First-principles data

At the PET-OMAD-S (machine-learned potential) level, ordered In0.5Ga0.5Se0.5S0.5 (No. 6) (m/n superlattice, m = 3, n = 3) shows a ΔHf of -0.50 eV/atom.
At the PET-MAD-S 1.6 (machine-learned potential) level, ordered ZrMo0.5W0.5N2 (No. 187) (m/n superlattice, m = 2, n = 2) shows a ΔHf of -0.95 eV/atom.